Computed values

[r²SCAN+rVV10] WF6/Ir(111), clean surface, not dissociated, surface concentration 0.98E14 cm-2: shortest nonbonded distance from adsorbate F to surface Ir = 2.87 Å, largest change in W-F bond length on adsorption = 0.016 Å